According to LAK on r2SCAN geometries, an O atom (bonded to 2 In and 1 Zn; 3.95 Å from the defect) at interstitial H (charge +1; as a hydroxyl; nearest metals Zn at 2.4 Å, Zn at 2.5 Å, In at 2.7 Å, Ga at 3.5 Å and In at 3.6 Å) in amorphous InGaZnO$_4$ with a low mass density of 5.24 g cm⁻³ (remark: such values missed their lab check; a learned potential made the glass) has a quadrupole coupling C_Q of ¹⁷O of 3.35 MHz.